First-principles data

Crystal; Space group; System; Theory; γ_surf [J/m^2]
orthorhombic Ni5GeO4(BO3)2; Pmc2_1, no. 26; (1 2 0) surface; r²SCAN+U; 1.1